Simulation summary

PBEsol ΔSCF on r2SCAN+rVV10 geometries gives a surface Ru atom (bonded to 9 Ru, and to S of the adsorbate; 1.2 Å below the adsorbate-free surface's top heavy atom) beside intact adsorbed EtSH on 0.25 ML O(hcp)/Ru(0001)-(2×2) (coverage 0.99 per nm²) (remark: its lab check passed, but had no case like this) a Ru 3d5/2 core-level binding energy relative to E_F (calibrated against one experimental peak) of 279.69 eV and a Ru 3d5/2 CLS relative to the substrate component of -0.30 eV.